{"compound": "tetragonal Mn2Ga5", "space_group": "P4/mbm", "method": "r²SCAN", "EFG tensor eigenvalue Vzz for Mn [×10²¹ V/m²]": -4.87, "electric field gradient asymmetry η at the manganese nucleus": 0.57, "absolute value of eQV_zz/h at the manganese nucleus [MHz]": 38.9, "highest pure quadrupole resonance frequency of manganese [MHz]": 11.0}
{"compound": "cubic Fr2NaEuF6", "space_group": "Fm-3m", "method": "r²SCAN", "EFG tensor eigenvalue Vzz for F [×10²¹ V/m²]": 1.59, "electric field gradient asymmetry η at the fluorine nucleus": 0.11}
{"compound": "monoclinic Ti2Pt3Cu4", "space_group": "C2/m", "method": "r²SCAN", "EFG tensor eigenvalue Vzz for Ti [×10²¹ V/m²]": 3.38, "electric field gradient asymmetry η at the titanium nucleus": 0.08, "absolute value of eQV_zz/h at the titanium nucleus [MHz]": 20.2, "highest pure quadrupole resonance frequency of titanium [MHz]": 4.33}
{"compound": "monoclinic La2Pd6Ge", "space_group": "C2/m", "method": "r²SCAN", "EFG tensor eigenvalue Vzz for La [×10²¹ V/m²]": 1.14, "electric field gradient asymmetry η at the lanthanum nucleus": 0.28, "absolute value of eQV_zz/h at the lanthanum nucleus [MHz]": 5.68, "highest pure quadrupole resonance frequency of lanthanum [MHz]": 1.21, "EFG tensor eigenvalue Vzz for Ge [×10²¹ V/m²]": -6.61, "electric field gradient asymmetry η at the germanium nucleus": 0.46}
{"compound": "monoclinic Ca3Ag4Zn2", "space_group": "C2/m", "method": "r²SCAN", "EFG tensor eigenvalue Vzz for Zn [×10²¹ V/m²]": 3.52, "electric field gradient asymmetry η at the zinc nucleus": 0.10, "absolute value of eQV_zz/h at the zinc nucleus [MHz]": 10.4, "highest pure quadrupole resonance frequency of zinc [MHz]": 3.11}
{"compound": "rhombohedral Sc4RhInGa2", "space_group": "R-3m", "method": "r²SCAN", "EFG tensor eigenvalue Vzz for Rh [×10²¹ V/m²]": 6.29, "electric field gradient asymmetry η at the rhodium nucleus": 0.00, "EFG tensor eigenvalue Vzz for In [×10²¹ V/m²]": -3.62, "electric field gradient asymmetry η at the indium nucleus": 0.00, "absolute value of eQV_zz/h at the indium nucleus [MHz]": 67.6, "highest pure quadrupole resonance frequency of indium [MHz]": 11.3}
{"compound": "trigonal HfZr2Se6", "space_group": "P-31m", "method": "r2SCAN+rVV10", "EFG tensor eigenvalue Vzz for Hf [×10²¹ V/m²]": -5.83, "electric field gradient asymmetry η at the hafnium nucleus": 0.00, "absolute value of eQV_zz/h at the hafnium nucleus [MHz]": 475, "highest pure quadrupole resonance frequency of hafnium [MHz]": 102, "EFG tensor eigenvalue Vzz for Zr [×10²¹ V/m²]": -2.08, "electric field gradient asymmetry η at the zirconium nucleus": 0.00}
{"compound": "tetragonal Ca2MgPd2", "space_group": "P4/mbm", "method": "r²SCAN", "EFG tensor eigenvalue Vzz for Ca [×10²¹ V/m²]": -2.05, "electric field gradient asymmetry η at the calcium nucleus": 0.80, "absolute value of eQV_zz/h at the calcium nucleus [MHz]": 2.02, "highest pure quadrupole resonance frequency of calcium [MHz]": 0.403, "EFG tensor eigenvalue Vzz for Mg [×10²¹ V/m²]": 1.71, "electric field gradient asymmetry η at the magnesium nucleus": 0.00}
{"compound": "monoclinic AgNi3(HPO4)2(PO4)", "space_group": "C2/c", "method": "r2SCAN+U", "EFG tensor eigenvalue Vzz for Ag [×10²¹ V/m²]": 7.74, "electric field gradient asymmetry η at the silver nucleus": 0.69, "EFG tensor eigenvalue Vzz for H [×10²¹ V/m²]": 1.49, "electric field gradient asymmetry η at the hydrogen nucleus": 0.31, "absolute value of eQV_zz/h at the hydrogen nucleus [MHz]": 0.103, "highest pure quadrupole resonance frequency of hydrogen [MHz]": 0.086}
{"compound": "monoclinic silver(I) carbonate", "space_group": "C2/c", "method": "r²SCAN", "EFG tensor eigenvalue Vzz for Ag [×10²¹ V/m²]": 8.55, "electric field gradient asymmetry η at the silver nucleus": 0.64, "EFG tensor eigenvalue Vzz for C [×10²¹ V/m²]": 2.65, "electric field gradient asymmetry η at the carbon nucleus": 0.02}
{"compound": "SrPdAuGa2", "space_group": "P4/nmm", "method": "r²SCAN", "EFG tensor eigenvalue Vzz for Sr [×10²¹ V/m²]": 0.81, "electric field gradient asymmetry η at the strontium nucleus": 0.00, "absolute value of eQV_zz/h at the strontium nucleus [MHz]": 6.00, "highest pure quadrupole resonance frequency of strontium [MHz]": 1.00, "EFG tensor eigenvalue Vzz for Pd [×10²¹ V/m²]": 8.26, "electric field gradient asymmetry η at the palladium nucleus": 0.00}
{"compound": "monoclinic Na2PmAcSe4", "space_group": "P2/m", "method": "r2SCAN+rVV10", "EFG tensor eigenvalue Vzz for Ac [×10²¹ V/m²]": 8.50, "electric field gradient asymmetry η at the actinium nucleus": 0.61}